Simulation summary

compound; method; self-trapping energy [eV]; hopping barrier [eV]; optical depth [eV]; energy left once the hole has gone [eV]
hole in rutile SnO2 under strains of −2.5% and +2%; HSE with exact exchange tuned to Koopmans' condition for each design; 0.292; 0.343; 1.71; 0.000